Calculated properties

formula, case, method, remark, "solute binding energy at the most stable site relative to a substitutional site in bulk NiSi, negative if bound [eV]"
Ti substituting for Ni at the (110) twin boundary in MnP-type NiSi, one solute atom per 0.68 nm², PBEsol, not checked against measurements, -0.69